Compound & Space group & Case & measured & Method & Remark & Result \\
\hline
zinc-blende CdS & - & at a pressure of 2 GPa & CdS (P63mc) at ambient pressure: static permittivity 9.5 (single crystal, surface-wave substrate) & PBE & doubtful & εs 9.7 \\
TiAu2 & I4/mmm & - & - & r2SCAN & without LO-TO splitting & highest-frequency Γ mode without LO–TO splitting 222 cm-1 \\
monoclinic PtPd₃Ge₂Si₂ & Pm & at a pressure of 2 GPa & - & PBEsol & - & D(E) averaged from about 0.2 eV below to about 0.2 eV above EF 0.237 states/eV per atom \\
NbTi3Si4 & Pmmm & -0.75% biaxial strain in the (100) plane & - & PBE & - & a-axis length 3.610 Å; cell parameter along the b axis 4.372 Å; c lattice constant 7.525 Å; ρ 4.877 g cm⁻³; mean nearest-neighbour distance 2.599 Å; minimum distance from Si to its nearest neighbors 2.580 Å \\
MgCdHF3 & Cmcm & +0.5% biaxial strain in the (001) plane & - & PBEsol & - & conduction-band effective mass 1.03 m_0 \\
hexagonal WSe₃ & P6/mmm & - & - & PBE & - & B0 57 GPa \\
rhombohedral CdZn₄SeTe₄ & R3̄m & - & - & PBEsol+SOC & doubtful & D(E) averaged from about 0.2 eV below to about 0.2 eV above EF 0.372 states/eV per atom \\
Na3AlCSe & Ima2 & +1% biaxial strain in the (001) plane & - & PBEsol & - & volume 20.2 Å3/atom \\
Sc3AlGaN5 & Imm2 & +1.5% biaxial strain in the (010) plane & - & PBE & doubtful & εs 79.4 \\
SrCaTi2O6 & P4/mmm & - & - & PBEsol & - & conduction-band effective mass 0.53 m_0 \\
NiCu5 & R-3m & - & - & PBE & - & D(E) averaged from about 0.2 eV below to about 0.2 eV above EF 0.516 states/eV per atom \\
rhombohedral Co₃PdFe₃ & R3 & - & - & PET-OMat-S (machine-learned potential) & without LO-TO splitting & highest-frequency Γ mode without LO–TO splitting 260 cm-1 \\
tetragonal BaMnAsBi & I4/mmm & - & - & vdW-DF-C09 & doubtful: it includes the strain energy of another functional's geometry & formation energy per atom -0.61 eV/atom \\
orthorhombic Ta₃Al₅ & Pmmm & - & - & PBE & - & volume 16.4 Å3/atom \\
tetragonal Ge₃C & P4̄m2 & uniaxial strain ε = -2% along [100] & - & PBE & - & D(E) averaged from about 0.2 eV below to about 0.2 eV above EF 0.148 states/eV per atom; strain energy 2.640 meV per atom; applied uniaxial stress (σ > 0 for tension) -2.255 GPa \\
monoclinic ScGa₂AlO₆ & Cm & - & - & SevenNet-0 (machine-learned potential) & - & formation energy per atom -2.58 eV/atom \\